Calculations on orthorhombic barium vanadium nitride Ba2VN3 [Cmce] with HSE06 hybrid DFT yield a calculated smallest direct band-gap energy E_g,dir of 2.40 eV and a calculated band gap including spin-orbit coupling of 2.40 eV.

Calculations on Sr2Mn2CmO7 [I4/mmm] with r²SCAN+U yield a minimum manganese–oxygen bond distance d_min of 1.91 Å, a minimum strontium–oxygen bond distance d_min of 2.47 Å and a d_NN(Cm–O) of 2.63 Å.

With r2SCAN meta-GGA, we obtain for monoclinic Pd-Pt-Al compound Pd6Pt3Al [P21/m] a calculated energy band gap of 0.00 eV.

With r²SCAN+rVV10 shifted to the HSE06 gap, we obtain for monoclinic Ba3P2Se8 [P21/c] a calculated optical absorption onset relative to E_g of 0.54 eV, a direct-transition absorption onset at α = 10 × 10⁴ cm⁻¹ of 3.15 eV, a linear absorption coefficient (direct transitions, 589 nm) of 0.016 per μm and a limiting efficiency of a 0.5-micrometre-thick solar cell based on the direct absorption spectrum of 10.3 %.

With r2SCAN meta-GGA, we obtain for ThCr2Si2-type SrPd2Sb2 [I4/mmm] a L* of 72, a CIELAB a* (+ red, − green) of 3, a CIE 1976 b* coordinate of -1 and a chroma C* of 3.

Calculations on rhombohedral Sc-Ru-Cu-In compound Sc4RuCu2In [R-3m] with r2SCAN meta-GGA yield a ΔH_f of -0.43 eV per atom.

Calculations on tetragonal Ir-Cr-Ga compound Ir2CrGa [P4/mmm] with r2SCAN meta-GGA yield a worst-axis ρ_0λ of 16.2 ×10⁻¹⁶ Ω m².

Calculations on tetragonal Sr-Ti-Ni compound SrTiNi2 [P4/mmm] with r2SCAN meta-GGA yield a plasma frequency of 3.81 eV, a root-mean-square Fermi velocity of 3.84 ×10⁵ m/s, a resistivity–mean free path product (ρλ) of 14.1 ×10⁻¹⁶ Ω m², a ħω_p,min of 2.49 eV, a plasma frequency along the direction where it is highest of 4.32 eV and a product of resistivity and electron mean free path along the most favourable axis of 11.8 ×10⁻¹⁶ Ω m².

With r²SCAN+rVV10, we obtain for monoclinic Y3Te2S [C2/m] a total DOS at the Fermi energy calculated with SOC of 0.36 per eV per atom.

Calculations on monoclinic yttrium aluminum oxide Y4Al4O11 [Pm] with r²SCAN+SOC yield a band gap E_g including spin-orbit coupling (r2SCAN) of 2.27 eV.

Calculations on rhombohedral Rb6Au2OF [R-3m] with r²SCAN+rVV10 yield an interband ε_2 at 0.5 eV of 19, an interband ε_2 at 0.75 eV of 5.3, an interband ε_2 at 1 eV of 2.4, an interband ε_2 at 1.25 eV of 1.2, an interband ε_2 at 1.5 eV of 0.74 and an interband ε_2 at 2 eV of 1.1.

With r2SCAN meta-GGA, we obtain for tetragonal holmium copper silicide HoCu2Si2 [I4/mmm] a volume per atom of 15.4 A^3/atom.